Simulation summary

optB86b-vdW run on MoS2 monolayer on a polar CuGaP2Se6 monolayer, commensurate 2×2 on 1×1 cell with the polar layer strained, its dipole moment away from MoS2, contact on the side without Cu (remark: not checked against measurements) finished: interlayer binding energy = 20.26 meV/Å^2, vertical distance between the nearest atomic planes of adjacent layers = 3.350 Å, electrostatic potential difference (top vacuum minus bottom vacuum) = -0.404 V
B2GP-PLYP-D3(BJ)//ωB97X-D3(BJ) run on gas-phase dissociative electron attachment e⁻ + Rh(acac)(chd) → Rh(chd)⁻ + acac, acac: acetylacetonato, chd: 1,3-cyclohexadiene (remark: not checked against measurements; spin-contaminated) finished: thermodynamic threshold (T = 0 K) = 4.52 eV
r2SCAN meta-GGA run on Hf in P63/mmc, Cd on Hf's site at the I2 stacking fault on (0001) (remark: this method missed its lab check) finished: Δγ per 1% of sites (dilute random solution estimate) = -20.9 mJ/m²
B2GP-PLYP-D3(BJ)//ωB97X-D3(BJ) run on the gas-phase ion-pair formation e⁻ + GaCl(NEtMe) → GaCl⁻ + NEtMe⁺ (rearranged) + e⁻ (remark: not checked against measurements) finished: thermodynamic threshold (T = 0 K) = 5.91 eV
r²SCAN-D4//ωB97X-D3(BJ) run on gaseous SnCl2(OiPr), name: dichloro(isopropoxo)tin (remark: not checked against measurements; the ion is at best metastable) finished: ionization energy (adiabatic) = 8.15 eV
r²SCAN+rVV10 run on vacuum-separated ZrO2 (111) slab containing 3 cation planes and constructed from the non-centrosymmetric orthorhombic structure (space group Pca2_1), polar along c, each face carrying 4 H2O per 46 Å² cell, with 1 H⁺ fewer on the positive face and 1 more on the negative face (remark: not checked against measurements) finished: mean M–(μ_3-O) bond distance on the face with positive bound charge = 2.13 Å, average Bader charge of 3-fold coordinated O on the positive polar surface = -1.32 e, mean M–(μ_4-O) bond distance on the face with positive bound charge = 2.20 Å, average Bader charge of 4-fold coordinated O on the positive polar surface = -1.34 e, mean metal–OH distance for OH bonded to 1 metal atom at the positive polar face = 2.09 Å, avg. Bader partial charge of OH (bound to 1 cation, positive polar surface) = -0.69 e
HSE06 (partly with r²SCAN force constants) + T-matrix and Boltzmann transport run on 4H-SiC in P63mc, Gd on Si's site, 4H polytype, quasi-cubic (k) Si site, charge -1, no free-carrier scattering, 1e20 defects/cm³, averaged over directions (remark: the same calculation in r2SCAN missed its lab check on dopants that give free carriers; the defect's scattering is probably a little low; from a small supercell, whose images affect the defect strongly) finished: κ_L (300 K, defect IFC perturbation only) = 198 W m⁻¹ K⁻¹
HSE06 on r²SCAN geometries run on amorphous phase of InGaZnO4 (3 K/ps quench), Ga atom (bonded to 4 O; 4.00 Å from the defect) at an O vacancy holding one H (charge -1; as H on metal; the missing O was bonded to 2 In and 1 Ga; nearest metals Ga at 1.5 Å, In at 1.8 Å, In at 2.3 Å, Zn at 3.1 Å and Zn at 3.2 Å) (remark: such values missed their lab check; a learned potential made the glass; it may ionize in a larger cell; metals trap two of the electrons, and in HSE06 such forms are almost never as stable as charge +1) finished: ⁷¹Ga QCC (C_Q) = 17.0 MHz
rev-vdW-DF2 run on β-Si3N4(0001) with surface densities of 6.0 nm⁻² for NH2 and 6.0 nm⁻² for NH, band of the symmetric Mo-Cl stretch of Cl bonded to Mo (one mode per cell) at the reacting site before the step N-MoCl4* + NH3 → N-MoCl3(NH2)* + HCl (earlier: MoCl5 binds at N-H and loses Cl as HCl; one surface proton had also moved), lateral cell size 1.5 nm² finished: bond length averaged over the stretching bonds = 2.354 Å
RPBE ΔSCF on r²SCAN+rVV10 geometries run on bare Cu(111) slab, surface Cu atom (bonded to 9 Cu, and to C of the adsorbate; level with the adsorbate-free surface's top heavy atom; one of 3 alike) beside reacted (3-dimethylaminopropyl)dimethylindium (split into C6H15InN (on Cu) and CH3 (on Cu)), surface concentration Γ = 1.14 nm⁻² (remark: its lab check passed, but had no case like this; other products may be lower) finished: Cu 2p3/2 XPS peak position on a Fermi-referenced binding-energy scale calibrated with one measured line = 932.66 eV, Cu 2p3/2 core-level shift with respect to the substrate line = -0.15 eV
transition-state theory on r²SCAN+rVV10 run on amorphous SiO2 after drying, with exposed, strained Si and a free OH coverage of 1.4 per nm², AsH3 adsorbed, supercell area 1.45 nm², p_gas = 10 Pa (remark: not checked against measurements; one patch of a glass that a learned potential made; the slab has a lower form) finished: log10 θ_mol,eq (fractional, non-reactive) at 250 °C = -8.0
RPBE//rev-vdW-DF2 run on the reaction SiO* → O* + Si* on Co/Si-terminated CoSi(100) (remark: not checked against measurements) finished: reaction energy relative to isolated adsorbed species, without coadsorbate interactions = 0.50 eV
r²SCAN-D4/SMD//B3LYP-D4 run on the aqueous cleavage of the B-O bond of [B(OH)F2-OSiH3]⁻ (a cluster model of borosilicate glass) by HF2⁻, 3 further explicit waters, etchant at 1 mol/L, dissociative path (remark: this method missed its lab check; the change with temperature is unreliable; continuum solvation is poor at so high a charge; rough, as its top isn't a saddle) finished: log10 of the pseudo-first-order Eyring rate constant per bond in s⁻¹ at 80 °C and 1 mol/L etchant = 0.2
RPBE run on dangling bond of Si3≡Si• type near the Si(001)/Al2O3 interface, 0.5 Å into the Si from interface 2, the lower (001) face of Si against Al2O3, total charge 0, reaction: Si• + H2O → Si-OH + H (remark: one path at one site in one model; the released atom ends up bonded, not free; the start was held apart, and is no minimum; the path dips below its start; not checked against measurements) finished: energy barrier from the initial state to the transition state = 0.82 eV
HSE06 on r²SCAN geometries run on amorphous In-Ga-Zn oxide (In:Ga:Zn = 2:2:1), In atom (bonded to 6 O at 2.07 to 2.62 Å), defect-free, quenched sample 4 (remark: such values missed their lab check, which had only other elements; a learned potential made the glass) finished: ¹¹⁵In nuclear quadrupole coupling constant (C_Q) = 215 MHz
harmonic transition-state theory on r²SCAN+rVV10//rev-vdW-DF2 run on the reaction CH2CNH* → CHCNH* + H* on Rh(111) (remark: the same calculation in rev-vdW-DF2 missed its lab check on barriers; the slab's lower magnetic state isn't used) finished: log10 k_fwd (s⁻¹) at 200 °C = 7.0, log10 k_fwd (s⁻¹) at 300 °C = 8.1, log10 k_fwd (s⁻¹) at 400 °C = 8.9, log10 of the reverse rate constant in s⁻¹ at 300 °C, per site at unit coverages = 7.6, log10 of the reaction probability per incident gas molecule at 300 °C = 0.0
TASK run on Si DB with three Si nearest neighbours near the interface of Si(001)/SiO2/ZrO2, 0.7 Å deep in Si, interface 4, bottom Si(001)/SiO2 interface (remark: one site in one model; one charge is only metastable; the same calculation in HSE06 failed its lab check) finished: (+1/0) charge transition level above the Si VBM = -0.30 eV
ωB97M-V//PBE0-D3(BJ) run on gas-phase reaction MgCp(OEt) → MgCp + OEt (remark: not checked against measurements) finished: bond dissociation enthalpy at 298 K = 396.5 kJ/mol, reaction free energy at 298 K and 1 bar = 351 kJ/mol, reaction free energy at 500 K and 1 bar = 316 kJ/mol, reaction free energy at 700 K and 1 bar = 282 kJ/mol
r²SCAN+rVV10 on r²SCAN geometries run on interstitial Au in amorphous As2Se3, defect charge 0, energetically preferred site of each cell, arithmetic mean over cells (remark: not checked against measurements; a learned potential made the glass; the guest binds to a flaw of the glass in some cells; charge or spin leaves the guest in some cells) finished: solution energy with respect to elemental bulk Au = 0.49 eV, dissolution energy with respect to a free Au atom = -3.33 eV
LAK + Boltzmann transport run on fcc Cu(100) substrate with a thin melt-and-quench SiC coating, layer loading 45 atoms per square nanometre, mean of 2 model structures, 102 Å² cell in plane (remark: the same calculation in r2SCAN missed its lab check; a learned potential made the layer) finished: degree of diffuse electron scattering, 1 - p (0 when purely specular) = 0.969, Δρ·d per surface, thick-film limit = 11.05 μΩ cm nm
rev-vdW-DF2 run on reaction Mo((CH3)3CN)2Cl2(g) + CH3CH2OH(g) → Mo(s) + 2 CH3C(CH3)NH(g) + CH3CHO(g) + C2H4(g) + 2 HCl(g) (remark: this method missed its lab check, putting depositions too far uphill) finished: ΔE_rxn (electronic) = 4.16 eV, Gibbs free energy of reaction at 200 °C and 1 bar partial pressure of each gas = 0.69 eV, Gibbs free energy of reaction at 300 °C and 1 bar partial pressure of each gas = 0.06 eV, Gibbs free energy of reaction at 400 °C and 1 bar partial pressure of each gas = -0.56 eV
r2SCAN meta-GGA run on In/Ta co-doped tetragonal HfO2 (P42/nmc) with 12.5% In and 12.5% Ta on the cation sites, unstressed, disorder represented by a single Hf24In4Ta4O64 quasirandom cell (remark: not checked against measurements; the tetragonal cell is distorted, and is tetragonal only on average) finished: tr(ε_∞)/3 = 4.74
a mean-field microkinetic model on r²SCAN+rVV10//rev-vdW-DF2 (worse than guessing on published processes) run on thermal ALD of Ru on Ru(0001) from RuF5, then NH3, doses: 10 Pa for 2 s then 100 Pa for 10 s, with 5 s purges (remark: this model missed its lab check; no growth of Ru; that may be false, as this functional puts deposition too far uphill; not yet steady) finished: net Ru atom uptake per ALD cycle at 100 °C = 0.00 atoms/nm²
scalar-relativistic PBE0 run on free pair of neutral beryllium and cobalt atoms, lowest electronic state found, head-on collision, vs. center-of-mass energy (remark: not checked against measurements) finished: distance of closest approach at 1 eV = 1.455 Å, distance of closest approach at 3 eV = 1.305 Å, distance of closest approach at 10 eV = 1.088 Å, distance of closest approach at 30 eV = 0.867 Å, distance of closest approach at 100 eV = 0.650 Å, distance of closest approach at 300 eV = 0.4619 Å
DFT (PBEsol) run on 3-atom Mo cluster on bare Si0.5Ge0.5(100), with buckled dimers (p(2×2)), without surface reaction (remark: the same calculation in r2SCAN+rVV10 missed its lab check; an atom lies within the surface; may include a change of the surface itself; rests on an intact structure that is metastable against reacting with the surface; the flat form isn't level) finished: energy of the heaped or upright form less the flat-lying form = -0.35 eV
HSE06 on r²SCAN geometries run on amorphous InZnO_x (In/Zn = 1/5), O atom (bonded to 1 In and 3 Zn; 3.07 Å from the defect) at interstitial H (charge +1; as a hydroxyl; nearest metals Zn at 2.4 Å, Zn at 2.4 Å, Zn at 2.6 Å, Zn at 2.7 Å and Zn at 2.7 Å) (remark: such values missed their lab check; a learned potential made the glass) finished: electric quadrupole coupling constant C_Q of the O-17 nucleus = -1.33 MHz
r²SCAN+rVV10//rev-vdW-DF2 run on formation of cyclo[CCCHCHCHCH]* and H* from cyclo[CCHCHCHCHCH]* on the Si termination of tetragonal WSi2(112) (remark: the same calculation in rev-vdW-DF2 missed its lab check) finished: activation energy from the adsorbed reactant = 1.66 eV
ωB97M-V//ωB97X-D3(BJ) run on gaseous Ga(hfac), name: (hexafluoroacetylacetonato)gallium finished: change in cation energy upon geometry optimization from the neutral structure = -0.81 eV, anion relaxation energy (E_relaxed − E_neutral geometry) = -0.51 eV
ωB97M-V//ωB97X-D3(BJ) run on gas-phase ion-pair formation e⁻ + TiCpCl → TiCp⁺ + Cl⁻ + e⁻ (remark: not checked against measurements) finished: thermodynamic threshold (T = 0 K) = 7.37 eV
ωB97M-V//ωB97X-D3(BJ) run on the gas-phase dissociation TeO2Br⁻ → TeO2 + Br⁻ (remark: not checked against measurements) finished: E_diss at 0 K = 1.90 eV
PBE0-D3(BJ)//ωB97X-D3(BJ) run on the gas-phase dissociative ionization e⁻ + MoBr → Mo⁺ + Br + 2 e⁻ (remark: not checked against measurements; includes a large, rough spin-orbit shift) finished: thermodynamic threshold (T = 0 K) = 10.40 eV
r²SCAN ΔSCF run on amorphous GaZnO_x (Ga/Zn = 5/1), Ga atom (with a share of the trapped electrons; neighbours O at 1.92, 1.97 and 1.98 Å; nearest metal Ga at 2.54 Å; 2.86 Å from the defect) at interstitial H (charge -1; as a hydroxyl; nearest metals Zn at 2.4 Å, Ga at 2.4 Å, Ga at 2.9 Å, Ga at 3.1 Å and Ga at 3.6 Å) (remark: not checked against measurements; a learned potential made the glass; metals trap two of the electrons, and in HSE06 such forms are almost never as stable as charge +1; includes a lasting rearrangement of the glass; without the cell's charged background, about 0.2 eV higher per unit of positive charge) finished: ΔBE(Ga 2p) relative to the Ga mean in the defect-free film = -0.97 eV